Calculated properties

Q: What does r2SCAN+U give for MgO₂V in Fd3̄m?
A: The net magnetic moment μ is 0.00 μB per atom.

Q: What does r2SCAN give for Pd₂Rh in Immm?
A: The heat of formation is 0.06 eV per atom.

Q: What does r2SCAN+rVV10 give for Ag₂Bi₄Se₇ in R3̄m?
A: The compression modulus is 43 GPa.

Q: What does HSEsol give for CsKLiSb in P3̄m1?
A: The net magnetic moment μ is 0.00 μB per atom.

Task: estimate the r2SCAN result for MgSc2S4 in C2/m.
Answer: mass per unit volume 2.98 g/cc and cohesive energy 5.05 eV per atom

Q: What does r2SCAN+DMFT at 600 K with a fixed double counting give for skutterudite As₃Fe (double counting: fixed, bands: r2scan, kelvin: 600)?
A: The proportion of states on the magnetic ions at the poorer edge of the DMFT band gap, defined as 0 if the gap is absent or set by a broad band is 0.00 %.

Q: What does r2SCAN+rVV10 give for Rh3PtIn2Sb2 in Pm?
A: The mass per unit volume is 10.83 g/cc, the ΔE vs. competing phases is 71 meV atom⁻¹, the cohesive energy is 4.79 eV per atom and the N(EF) is 0.44 per eV per atom.

Task: estimate the r2SCAN result for C₂In₄Ni in Pm.
Answer: mass per unit volume 6.44 g/cc, ΔE vs. competing phases 67 meV atom⁻¹, cohesive energy 4.23 eV per atom and N(EF) 0.30 per eV per atom